compound, space group, case, method, remark, result
potassium hafnium tantalum oxide (K2HfTaO6), "Fm-3m, No. 225", -, SG4, -, D(E) averaged from about 0.4 eV below to about 0.4 eV above EF 0.478 states/eV per atom
Nb-Fe compound Nb2Fe, "I4/mmm, No. 139", -, DFT-HSE06, -, D(E) averaged from about 0.2 eV below to about 0.2 eV above EF 0.428 states/eV per atom; spin polarization near the Fermi level 5.27 %; maximum atom-resolved spin moment 2.651 Bohr magnetons
uranium platinum carbide (U2PtC2), "I4/mmm, No. 139", "La_U center, 1 of 10 replaced", DFT-PBEsol, -, D(E) averaged from about 0.4 eV below to about 0.4 eV above EF 1.713 states/eV per atom; spin polarization near the Fermi level 49.26 %; net spin magnetic moment per cell 9.33 Bohr magnetons; maximum atom-resolved spin moment 0.876 Bohr magnetons
L12 Ag3In, -, "Rh_Ag center, 1 of 24 replaced", DFT-PBEsol, "doubtful: the average over energy may be far from the value at the Fermi level itself, and can even change the other way", D(E) averaged from about 0.4 eV below to about 0.4 eV above EF 0.338 states/eV per atom
Mg-La-Y compound Mg5La4Y, "P4/mmm, No. 123", -, r2SCAN+SOC, -, D(E) averaged from about 0.2 eV below to about 0.2 eV above EF 1.085 states/eV per atom
CuZnBi, F-43m, "neutral Cu vacancy, 24-atom cell", HSE12s, -, D(E) averaged from about 0.4 eV below to about 0.4 eV above EF 0.281 states/eV per atom
zirconium tantalum tin selenide (ZrTaSn2Se8), "P2/m, No. 10", "ultrathin sheet, 2-layer stack", HSE06+D3(BJ), -, calculated energy band gap 0.00 eV
Sr2VPO7, Cm, "La substituting for Sr, 1 in 6", DFT-PBEsol, -, energy of substitution -0.09 eV